First-principles data

HSE06 gives a defect pair of Hf-site Ti and a vacant O site in baddeleyite-type hafnium dioxide (on the O site with 4 Hf neighbours at a mean 2.20 Å, net spin 1 μB at charge -1 and 2 μB at charge -2) (remark: such barriers missed their lab check, and real ones can be far lower) a classical barrier to electron trapping by the defect in charge state -1, from configuration-coordinate curves of 0.02 eV and a Marcus barrier for electron capture in charge state -1 of 0.02 eV. r2SCAN gives Sc on Si's site next to interstitial C in 4H-SiC (P63mc) (on the quasi-cubic site of Si, net spin 0 μB at charge -1 and 1 μB at charge -2) (remark: such barriers missed their lab check, and real ones can be far lower) a classical barrier to electron trapping by the defect in charge state -1, from configuration-coordinate curves of 0.01 eV, a Marcus barrier for electron capture in charge state -1 of 0.01 eV and a Marcus hole-capture barrier, q = -2 of 2.17 eV. r2SCAN predicts that a substitutional Tc impurity in diamond cubic elemental silicon (net spin 2 μB at charge +1 and 1 μB at charge 0) (remark: one charge would lose its carrier to a band; such barriers missed their lab check, and real ones can be far lower) has a ΔE_b for hole capture, q = 0 (classical, from potential energy curves along the configuration coordinate) of 0.18 eV and a Marcus hole-capture barrier, q = 0 of 0.19 eV. r2SCAN gives Mg on Ga's site next to a vacancy of Ga in β-Ga2O3 (C2/m) (on the Ga site with 4 O neighbours at a mean 1.84 Å and the Ga site with 4 O neighbours at a mean 1.84 Å, net spin 2 μB at charge +2 and 1 μB at charge +1) (remark: the same atoms are lower as another defect; one charge would lose its carrier to a band; the host also self-traps holes; from an extrapolated curve; such barriers missed their lab check, and real ones can be far lower) a ΔE_b for hole capture, q = +1 (classical, from potential energy curves along the configuration coordinate) of 0.30 eV and a Marcus hole-capture barrier, q = +1 of 0.30 eV. HSE06 predicts that O-site Se in monoclinic zirconium oxide (on the O site with 4 Zr neighbours at a mean 2.21 Å, net spin 0 μB at charge +6 and 1 μB at charge +5, in a metastable form at charge +6) (remark: it has rearranged away from the named sites; one charge is never the lowest (negative U); an unsure charge correction; the carrier changes its orbital on the way; one vibration describes it poorly; the host also self-traps holes; such barriers missed their lab check, and real ones can be far lower) has a ΔE_b for hole capture, q = +5 (classical, from potential energy curves along the configuration coordinate) of 0.35 eV and a Marcus hole-capture barrier, q = +5 of 0.25 eV. HISS gives a defect pair of O-site S and Li in an interstitial position in α-quartz silicon dioxide (P3_221) (net spin 0 μB at charge +1 and 1 μB at charge 0) (remark: one charge is never the lowest (negative U); the pair isn't bound at some charges; one vibration describes it poorly; from an extrapolated curve; such barriers missed their lab check, and real ones can be far lower) a classical barrier to electron trapping by the defect in charge state +1, from configuration-coordinate curves of 0.80 eV, a Marcus barrier for electron capture in charge state +1 of 0.52 eV and a Marcus hole-capture barrier, q = 0 of 0.65 eV.